DFT results

Calculations on amorphous TiO₂-PbO (molar ratio 85:15) with r2SCAN+rVV10 (remark: a learned potential made the glass) yield a high-frequency dielectric constant ε∞ of 5.47 and a static relative permittivity of 33.2.